First-principles data

compound	symmetry	case	method	remark	result	experiment
a-SiO2 (4.1 OH/nm²)	-	reaction O-H* + Hf(OiPr)4 → O-Hf(OiPr)3* + iPrOH (Hf(OiPr)4 = tetraisopropoxohafnium) at a full inhibitor layer of (dimethylamino)trimethylsilane (bound by SiMe3(NMe2) + H* → SiC3H9* + C2H7N; 2.8 per nm²), less one molecule per cell,, A = 1.45 nm² per cell	optB88-vdW//r²SCAN+rVV10	not checked against measurements; crowded by its periodic images; from a constrained structure, not a true saddle; one patch of a glass that a learned potential made; the slab has a lower form	activation barrier (from the adsorbed state) 0.21 eV	-
Ru(0001), with a quarter layer of O in hcp hollows (2×2)	-	surface Ru atom (bonded to 9 Ru, and to F of the adsorbate; 1.2 Å below the adsorbate-free surface's top heavy atom; one of 3 alike) beside reacted ClF3 (split into Cl (on Ru) and 3 × F (on Ru)), coverage 0.99 per nm²	RPBE ΔSCF on r²SCAN+rVV10 geometries	its lab check passed, but had no case like this; other products may be lower	core-level Ru 3d5/2 binding energy (from the Fermi level, calibrated to one measured line) 280.05 eV; core-level Ru 3d5/2 binding-energy shift (relative to the substrate's own line) 0.05 eV	-
amorphous InGaZnO4	-	In atom (bonded to 5 O; 2.71 Å from the defect) at an O vacancy holding two H (charge +2; as one H on metal and a hydroxyl; the missing O was bonded to 2 In, 1 Ga and 1 Zn; nearest metals Ga at 2.0 Å, In at 2.2 Å, Zn at 2.5 Å, In at 2.5 Å and Zn at 3.2 Å)	DFT (r2SCAN)	such values missed their lab check, which had only other elements; a learned potential made the glass	quadrupole coupling C_Q of ¹¹⁵In 307 MHz; field-gradient asymmetry η 0.47	-
the gas-phase reaction CH3CH2SH + Si(O)(OSiH3)2 → Si(OH)(OSiH3)2(SCH2CH3)	-	second reactant: a molecular model of a silanone, which is an Si=O; surface modeled: silica	PBE0-D3(BJ)//ωB97X-D3(BJ)	not checked against measurements	reaction enthalpy at 298 K -255.0 kJ/mol	-
tetragonal HfAu	No. 129	crystal structure from r2SCAN	LAK	-	mean Fermi velocity 6.27 ×10⁵ m/s	-
hydroxylated m-ZrO2(-111) with 4.5 × 10¹⁴ bridging OH/cm²	-	tricarbonyl(trimethylenemethane)ruthenium adsorbed on a full inhibitor layer of butanal (bound by butanal + H* → C4H9O*; 3.0 per nm²), less one molecule per cell,, A = 1.33 nm² per cell	transition-state theory on ωB97M-V//r²SCAN+rVV10	not checked against measurements; with estimated vibrations	Arrhenius activation energy of molecular desorption (250 °C) 1.02 eV; log10 of the rate constant of molecular desorption in s⁻¹ (150 °C) 6.1; log10 of the rate constant of molecular desorption in s⁻¹ (250 °C) 8.4; log10 of the rate constant of molecular desorption in s⁻¹ (350 °C) 10.0	-
clean W(110)	-	H2O adsorbed on a full inhibitor layer of methanesulfonic acid (bound by MeSO3H → CH3SO3* + ½ H2; 6.1 per nm²), supercell area 1.48 nm², p_gas = 10 Pa	transition-state theory on optB88-vdW//r²SCAN+rVV10	r2SCAN+rVV10 missed its lab check on layers' densities and losses; includes a rearrangement of the surface	log10 of the equilibrium fractional coverage by the intact molecule, ignoring reactions (250 °C) -0.1	-
an isolated pair of neutral Mg and Zr atoms	-	lowest electronic state found, classical scattering by the repulsive part of the potential, by centre-of-mass energy	scalar-relativistic Hartree-Fock	not checked against measurements	momentum-transfer cross section (at 100 eV) 3.79 Å²; momentum-transfer cross section (at 300 eV) 2.06 Å²; momentum-transfer cross section (at 1000 eV) 0.996 Å²; momentum-transfer cross section (at 3000 eV) 0.463 Å²	-
a-HfO2 (6.7 OH/nm²)	-	reaction O-H* + HfCp(NMe2)3 → O-Hf(C5H5)(NMe2)2* + HNMe2 (HfCp(NMe2)3 = (cyclopentadienyl)tris(dimethylamido)hafnium) at a full inhibitor layer of 3-hexyne (bound by hexyne + H* → C6H11*; 2.5 per nm²), less one molecule per cell,, A = 1.19 nm² per cell	rev-vdW-DF2//r²SCAN+rVV10	not checked against measurements; a spectator ligand has slipped on or left its metal; one patch of a glass that a learned potential made	reaction energy (from the separated reactants to the adsorbed products) -0.68 eV	-
bare β-Ga2O3(010)	-	C atom (in C2H3O2; bonded to 2 O and C) of reacted acetic acid (split into C2H3O2 (on Ga) and H (on O)), coverage 0.73 per nm²	r²SCAN ΔSCF on r²SCAN+rVV10 geometries	not checked against measurements; the surface is metastable, as it has a lower form; other products may be lower; less sure, as electrons probably drifted into a level that the hole pulls down	core-level C 1s binding-energy shift (relative to C bonded to 2 O and C in gaseous AcOH) -0.16 eV; final-state (screening) part of the C 1s shift (relative to C bonded to 2 O and C in gaseous AcOH) -1.97 eV	-
Sn-substituted rutile TiO2 (1 Sn_Ti per 8-f.u. cell)	-	(110) film coherently strained to IrO2, space group P1, ideal rutile axes with a ≤ b	r²SCAN+rVV10	not checked against measurements; undoped rutile TiO2 comes out much too soft; includes local shifts around the defects	mean polar displacement of Ti along a 0.017 Å; mean polar displacement of Ti along b 0.012 Å; mean polar displacement of Ti along c 0.080 Å	-
reaction ring-C6* → chain-C6* on Al-terminated θ-CuAl2(001)	-	chain-C6: a chain of bare carbon atoms, ring-C6: a ring of bare carbon atoms	optB88-vdW//rev-vdW-DF2	not checked against measurements; the surface itself rearranges	reaction energy (each species adsorbed separately) -0.93 eV	-
tetragonal WSi2(112) slab	No. 139	outer planes as cut: Si/W/Si/Si at depths of 0.0/0.7/1.3/2.0 Å, axes: 3.2 × 3.2 × 7.9 Å	r²SCAN+rVV10//rev-vdW-DF2	not checked against measurements	work function 4.8 eV	WSi2 (I4/mmm): work function 4.7 eV (300 K)
amorphous indium gallium zinc oxide with an atomic ratio of In:Ga:Zn = 1:1:4	-	O atom (bonded to 1 In and 3 Zn; 2.99 Å from the defect) at an O vacancy (charge 0; the missing O was bonded to 4 Zn; nearest metals Zn at 1.5 Å, Zn at 1.8 Å, Zn at 1.9 Å, Zn at 3.2 Å and Zn at 3.3 Å)	DFT (r2SCAN)	not checked against measurements; a learned potential made the glass; with the core hole its sign may differ	initial-state O 1s binding-energy shift (relative to its element's mean in the defect-free film) 0.24 eV; initial-state O 1s binding-energy shift (relative to the same atom without the defect) 0.16 eV	-
isolated neutral Ga–Sn diatomic system	-	lowest state found, E(AB) − E(A) − E(B)	scalar-relativistic LDA	not checked against measurements	interaction energy (0.3 Å apart) 9460.4 eV; interaction energy (0.35 Å apart) 6345.3 eV; interaction energy (0.4 Å apart) 4464.0 eV; interaction energy (0.45 Å apart) 3177.7 eV; interaction energy (0.5 Å apart) 2259.1 eV; interaction energy (0.6 Å apart) 1226.4 eV	-
the reaction H2* → 2 H* on Si/Ti-terminated C54-TiSi2(131) (axes a < b < c)	-	-	RPBE//rev-vdW-DF2	-	activation barrier from the adsorbed reactant 0.48 eV; energy of the transition state relative to the gas-phase reactant 0.30 eV	-
SiClI2* ⟶ SiI2* + Cl* at the Si-terminated (011) facet of RhSi (MnP structure type, lattice constants b < a < c)	-	-	rev-vdW-DF2	a reactant or product has no intact minimum	Cl-Si distance in the transition state (breaking bond) 2.50 Å; magnitude of the transition state's imaginary frequency (rigid slab) 46 cm-1; net Bader charge on the adsorbate in the transition state -0.24 e	-
threefold-coordinated Ge with two O and one Ge neighbours and an unpaired dangling bond, near the GeO2/Ge(001) interface (model 2)	-	distance from interface 1 into the amorphous GeO2: 1.2 Å	hybrid DFT (HSE06)	one site in one model; a metastable level; this method missed its lab check; includes rebonding	mass-weighted displacement ΔQ between the charge states (+1/0) 16.5 amu^½ Å	-
the gas-phase dissociation WBr2 → WBr + Br	-	-	ωB97M-V//ωB97X-D3(BJ)	not checked against measurements	bond dissociation energy at 0 K 3.85 eV	-
diamond cubic Si	No. 227	complex formed by B on a lattice site and In on a lattice site, net spin moment: 1 μB for charge -1, 0 μB for charge -2	DD-r²SCAN	the pair isn't bound at some charges; such values missed their lab check	relaxation energy (charge -1, from the geometry of charge -2) 0.13 eV; Huang Rhys factor (charge -1, from the geometry of charge -2) 5.7; effective phonon energy (charge -1, along the -1/-2 configuration coordinate) 23 meV; relaxation energy (charge -2, from the geometry of charge -1) 0.17 eV; Huang Rhys factor (charge -2, from the geometry of charge -1) 5.8; effective phonon energy (charge -2, along the -1/-2 configuration coordinate) 29 meV	-
antipolar orthorhombic (Pbca) ZrO2 with La on 3.12% of the cation sites and Ta on 3.12% of the cation sites	-	stress-free, one quasi-random Zr30LaTaO64 cell	DFT (r2SCAN)	not checked against measurements	energy relative to the polar Pca21 phase -10.3 meV per formula unit	-
loss of H⁺ from the neutral complex [InCl3(H2O)3] to give [InCl3(OH)(H2O)2]⁻ in water	-	-	r²SCAN-D4/SMD//B3LYP-D4 with 12 explicit outer waters	the same calculation in ωB97M-V/SMD missed its lab check; the method's mean absolute error on like measurements is 2.6 log units	pKa at 25 °C 2.3	-
ring-C6 adsorbed on Si-terminated NbSi2(10-12)	-	ring-C6: a ring of bare carbon atoms	rev-vdW-DF2	the surface itself rearranges	shortest bond from adsorbate C to surface Nb 2.25 Å; shortest bond from adsorbate C to surface Si 1.86 Å; longest C-C bond length within the adsorbate 1.47 Å	-
elementary step *MoI → *Mo + *I on the Si-terminated tetragonal MoSi2(112) surface	-	-	optB88-vdW//rev-vdW-DF2	the same calculation in rev-vdW-DF2 missed its lab check	activation barrier from the adsorbed reactant 0.79 eV	-